Hg6S5Se (P3m1)
functional: LDA
remark: doubtful: it includes the strain energy of another functional's geometry
formation energy: -0.25 eV/atom

clinoenstatite (magnesium metasilicate) (P2_1/c), ε_biax = +1.6% in the (010) plane, all other strains zero
functional: SevenNet-l3i5 (machine-learned potential)
energy relative to the unstrained cell: 4.017 meV/atom
mean in-plane stress, positive in tension: 3.521 GPa